First-principles data

Compound; Space group; Method; Hole conductivity effective mass (directional harmonic mean) [m₀]
rhombohedral RbGeI3; R3m; mBJ; 0.164